M'-yttrium tantalate (No. 13), +2% strain along [010], no Poisson relaxation
functional: PET-OMat-S (machine-learned potential)
energy relative to the unstrained cell: 1.987 meV/atom
uniaxial stress, positive in tension: 2.379 GPa

CoSb6S2 (No. 189)
functional: DFT-LDA
lowest optical phonon at the zone centre (negative if imaginary): -167.6 cm⁻¹

Bi2Te2Se, ultrathin sheet, isotropic in-plane strain of +2%
functional: PBE+D3(BJ)
hole mass (harmonic mean over directions): 0.582 m_e

Al3Ga2As5 (No. 160), at the lattice parameters of In2Al3As5
functional: rSCAN
electron effective mass: 0.07 electron masses

hexagonal Laves phase Al2Hf, (0001) biaxial strain, ε = +2%
functional: MACE-MPA-0 (machine-learned potential)
energy relative to the unstrained cell: 11.73 meV/atom
mean in-plane stress, positive in tension: 5.177 GPa

AlMn2Nb (No. 225), (001) biaxial strain, ε = +1%
functional: DFT (PBEsol)
density of states within about 0.2 eV of the Fermi level: 0.767 states/eV per atom
mean Fermi velocity: 2.308 10⁵ m/s
spin polarisation near the Fermi level: -93.89 %
largest spin moment on one atom: 1.153 μB
energy relative to the unstrained cell: 2.469 meV/atom
mean in-plane stress, positive in tension: 3.159 GPa

Ti2CS2 (No. 139), at the lattice parameters of Hf2CS2
functional: r2SCAN+rVV10
mean distance to the nearest neighbour: 2.349 Å
mean distance from the Ti site to its 2 nearest neighbours: 2.167 Å

cubic LAO, (001) biaxial strain, ε = -0.5%
functional: PBE+D3(BJ)
energy relative to the unstrained cell: 0.730 meV/atom
mean in-plane stress, positive in tension: -1.990 GPa